crystal & symmetry & functional & result \\
\hline
cesium rubidium cadmium hydride CsRbCdH4 & Cmcm, no. 63 & r²SCAN+SOC & SOC-induced split-off energy of the valence band 0.13 eV; magnitude of the valence-band spin splitting 0.00 meV; valence-band spin-splitting coefficient α 0.00 eV Å; conduction-band spin splitting 0.00 meV; conduction band spin splitting parameter αc 0.00 eV Å \\
Al2CTe & I-42d, no. 122 & r²SCAN+SOC & SOC-induced split-off energy of the valence band 0.41 eV; magnitude of the valence-band spin splitting 0.00 meV; conduction-band spin splitting 0.00 meV \\
NaAu3TiSe4 & P-43m & r²SCAN+SOC & SOC-induced split-off energy of the valence band 0.084 eV; magnitude of the valence-band spin splitting 0.00 meV; conduction-band spin splitting 0.00 meV \\
Sr2CdAsP & Cmc2_1, no. 36 & r²SCAN+SOC & SOC-induced split-off energy of the valence band 0.14 eV; magnitude of the valence-band spin splitting 0.00 meV; valence-band spin-splitting coefficient α 0.14 eV Å; conduction-band spin splitting 0.00 meV; conduction band spin splitting parameter αc 0.08 eV Å \\
chalcopyrite AgAlSe2 & I-42d & r²SCAN+SOC & SOC-induced split-off energy of the valence band 0.19 eV; magnitude of the valence-band spin splitting 30 meV; valence-band spin-splitting coefficient α 0.35 eV Å; conduction-band spin splitting 0.00 meV \\
rubidium strontium iridium chloride RbSrIrCl6 & P312, no. 149 & r²SCAN+SOC & SOC-induced split-off energy of the valence band 0.60 eV; magnitude of the valence-band spin splitting 5 meV; conduction-band spin splitting 4 meV \\
ZnIn2Te3Se & P1, no. 1 & r²SCAN+SOC & SOC-induced split-off energy of the valence band 0.71 eV; magnitude of the valence-band spin splitting 6 meV; valence-band spin-splitting coefficient α 0.41 eV Å; conduction-band spin splitting 7 meV; conduction band spin splitting parameter αc 0.39 eV Å \\
Ba7BrClF12 & P-6, no. 174 & r²SCAN+SOC & SOC-induced split-off energy of the valence band 0.41 eV; magnitude of the valence-band spin splitting 0.00 meV; conduction-band spin splitting 0.00 meV \\